Calculated properties

crystal	case	theory	remark	E_rel of the parent crystal (reference: bulk monoclinic P21/c) [meV per cation]
substrate-free HfO2 film with a thickness of 10 cation layers, cut parallel to the (101) plane of the polar Pca21 crystal	polar axis: c, adsorbates: none	PBEsol on r2SCAN+rVV10 geometries	not checked against measurements	60.0
a free-standing (100) film of 3 cation layers cut from polar orthorhombic (Pca21) Hf0.5Zr0.5O2	polar axis c, Hf and Zr in alternate planes, bare, faces named by its polarization as cut	r2SCAN+rVV10	not checked against measurements	38.7
substrate-free ZrO2 film with a thickness of 5 cation layers, cut parallel to the (111) plane of the polar Pca21 crystal	polar axis [001], HCl-covered surfaces (3 HCl/46 Å² each)	r2SCAN on r2SCAN+rVV10 geometries	not checked against measurements	50.0